First-principles data

Compound, Space group, Functional, Remark, Formation energy per atom [eV/atom]
S1 Sn4 Sr2 Te5, C2/m, r2SCAN meta-GGA, -, -0.85
Mg4 S3 Se2 Sn1, Imm2, DFT (PBEsol), -, -1.15
Co8 Ni1 Rh1, P4/m, SevenNet-0 (machine-learned potential), -, 0.01
Mg1 N4 Sc2 Sn1, I-42m, WC, doubtful: it includes the strain energy of another functional's geometry, -1.04
Cs6OTe2, Fm-3m, r2SCAN meta-GGA, -, -1.26
Au1 Pt1 Sr4, P4/mmm, MACE-MPA-0 (machine-learned potential), -, -0.59
Ga1 H1 K1 P1, P3m1, r2SCAN meta-GGA, -, -0.50
C2 Nb1 V1, P-6m2, MACE-MPA-0 (machine-learned potential), -, -0.28
Cd5 Mg2 S1 Te6, R3m, r2SCAN meta-GGA, -, -0.73
Sb1 Sc1 Y1, P4/nmm, SCAN, -, -0.97
Br4 Cl2 In1 Li1 Na2, P1, vdW-DF-cx, doubtful: it includes the strain energy of another functional's geometry, -1.56
Ge1 Hf4 Si1, I422, RPA@r²SCAN, -, -0.68
N4 Nb1 Ta2 V1, Pmm2, r²SCAN+SOC, -, -1.29
As2 Co1 La1 Ni1, I-4m2, optB86b-vdW, -, -0.78
ZnAg3Zr4Bi4, I4mm, r2SCAN meta-GGA, -, -0.21
Ag1 Ca3 Sr1, Pm-3m, PET-OMAD-S (machine-learned potential), -, -0.07
Ag1 In1 Se1 Sn1 Te3, P1, WC, -, -0.19
Ag1 Ca2 Sn1, Fm-3m, r2SCAN meta-GGA, -, -0.57
C1 N4 Ta2 Ti3, P3m1, MACE-MPA-0 (machine-learned potential), -, -1.10
LaCoZnGa2, I-4m2, DFT (PBEsol), -, -0.38
In8 P5 Sb3, Pm, r2SCAN meta-GGA, -, -0.28
Cd1 N2 Si1, I-42d, PET-MAD-S 1.6 (machine-learned potential), -, -0.74
Ag2 Ga1 Sr1 Zn1, Imm2, r²SCAN+D3(BJ), -, -0.24
Sr2AuAl7, P-4m2, DFT (PBEsol), -, -0.33